DFT results

[r2SCAN] a-InGaZnO4 at a low density of 5.53 g/cm³, O atom (bonded to 2 In and 1 Zn; 3.65 Å from the defect) at an O vacancy holding two H (charge 0; as two H on metals; the missing O was bonded to 1 In, 1 Ga and 1 Zn; nearest metals Zn at 2.6 Å, In at 2.6 Å, Ga at 2.7 Å, Zn at 2.9 Å and Zn at 3.2 Å) (remark: not checked against measurements; a learned potential made the glass; with the core hole its sign may differ): initial-state chemical shift of the O 1s binding energy from its mean in the defect-free film = -0.52 eV, initial-state O 1s core-level shift (CLS) from the same atom's binding energy in the pristine structure = 0.08 eV
[transition-state theory on rev-vdW-DF2//r²SCAN+rVV10] amorphous SiO2 surface bearing 4.1 OH groups per nm², reaction O-[C8H11O2Si]* + HfCp(NMe2)3 → O-Hf(C5H5)(NMe2)2* + [C8H11O2Si]NMe2 (HfCp(NMe2)3 = (cyclopentadienyl)tris(dimethylamido)hafnium) at a full inhibitor layer of trimethoxy(phenyl)silane (bound by SiPh(OMe)3 + H* → SiC8H11O2* + CH4O; 2.1 per nm²), 1.45 nm² surface unit cell, gas-phase pressure of 10 Pa (remark: not checked against measurements; one patch of a glass that a learned potential made; the slab has a lower form; with estimated vibrations): log k (base 10, k in s⁻¹) for the surface reaction from the adsorbed state at 250 °C = -17.1